Calculated properties

HSE06 predicts that Hf-site Ti (Ti_Hf) in o-HfO2 (Pca21) (charge +2, spin 1, about C1 symmetry, nucleus: O with 2 Hf at 2.17 to 2.28 Å, 1 Ti at 2.25 Å and 1 O at 2.49 Å, with the most spin) (remark: a lower, rearranged state exists; the electron may be partly the host's own) has a p-orbital spin population in the atom's PAW sphere of 0.686 electrons.